{"compound": "pre-reaction complex of the gas-phase oxidative addition Ru(CH₂CHCH₂)₂ + CH₃CH₂I → Ru(CH₂CHCH₂)₂(C₂H₅)I", "system": "singlet spin state", "method": "ωB97X-D3(BJ)", "C-I distance (bond that the reaction breaks) [Å]": 2.13, "C-I Mayer bond order (bond that the reaction breaks)": 1.00, "Ru-C distance (bond that the reaction forms) [Å]": 3.83, "Ru-C Mayer bond order (bond that the reaction forms)": 0.00, "Ru-I distance (bond that the reaction forms) [Å]": 2.66, "Ru-I Mayer bond order (bond that the reaction forms)": 0.51}
{"compound": "fluorinated monoclinic HfO2(001), with 7.6 bridging F per nm²", "system": "F atom (in F5Mo; bonded to Mo; F-Mo 1.85 Å) of reacted MoF6 (split into F5Mo (on Hf and O) and F (on Hf)), coverage 0.95 per nm²", "method": "r2SCAN on r2SCAN+rVV10 geometries", "remark": "one of several forms of this termination; the surface is metastable, as it has a lower form; other products may be lower", "Bader charge of F (ground state) [e]": -0.54}
{"compound": "WSe₂", "system": "primary Se recoil, 2H phase, one run with a 51.4 eV PKA bonded to 3 W atoms, 150-atom cell at 0 K, r2SCAN+rVV10 lattice constants, PKA launched ~3° off [101̄0] and 65° from the vector to a bonded neighbour, aimed 1.5 Å wide of the W atom 3.9 Å in front", "method": "r2SCAN molecular dynamics", "distance of the struck atom from its site (at 695.35 fs) [Å]": 6.42, "distance of the struck atom from its site (at 1040.34 fs) [Å]": 6.70}
{"compound": "(101̄0)-cut slab of B4 (wurtzite, P63mc) ZnO with 6 cationic layers and vacuum on both sides", "system": "bare 2×1 supercell of 34 Å² with 1 Be substituting for Zn, dopants in cation layer 2 from the surface", "method": "one-shot HSE06 on r2SCAN+rVV10 orbitals and geometries", "remark": "not checked against measurements", "solution energy (taking up wurtzite BeO and giving off wurtzite ZnO) [eV per Be]": 0.463}